DFT results

Rb2Ag2SiGeO6 in C2, monoclinic was studied in r²SCAN, where its hole effective mass (harmonic mean over directions) equals 1.196 m_e. Within GGA-PBEsol, the indium gallium aluminum phosphide In4GaAl2P7 in R3m, rhombohedral (under 0.5 GPa) is found to have a hole effective mass (harmonic mean over directions) of 0.227 m_e. Within LDA, CsAgO in I4/mmm (remark: doubtful) is found to have a hole effective mass (harmonic mean over directions) of 2.366 m_e. the magnesium zinc selenide MgZnSe2 in P3m1, trigonal was studied in GGA-PBE, where its hole effective mass (harmonic mean over directions) equals 0.348 m_e. GeSi4C5 in P3m1, trigonal (+1% biaxial strain parallel to (0001), zero out-of-plane strain) was studied in GGA-PBEsol, where its hole effective mass (harmonic mean over directions) equals 0.573 m_e and its average in-plane stress (tensile positive) equals 5.706 GPa. the rubidium gold selenide RbAuSe in Cmcm, orthorhombic was studied in GGA-PBEsol, where its hole effective mass (harmonic mean over directions) equals 0.743 m_e. NaH6TeO6F in R3, rhombohedral (uniaxial [0001] strain of -1.6%) was studied in GGA-PBE (remark: doubtful), where its hole effective mass (harmonic mean over directions) equals 6.022 m_e. Within r²SCAN, the cadmium zinc selenide CdZnSe2 in P-4m2, tetragonal (under biaxial strain of +3% in the (001) plane) (remark: doubtful: the result may have an error that comes from the set-up or the analysis) is found to have a hole effective mass (harmonic mean over directions) of 0.364 m_e.